Simulation summary

## ZnBe2S3 (Fdd2)
DFT (r2SCAN) results
hole mass (along a): 0.52 m_e
hole mass (along c): 0.79 m_e
hole mass (along b): 1.6 m_e

## Sr-Pt-Al compound SrPt2Al (R-3m, no. 166)
DFT (r2SCAN) results
absorption of a small sphere in water (400 to 700 nm): 26 μm²/μm³
absorption of a small sphere in water (700 to 1350 nm): 4.4 μm²/μm³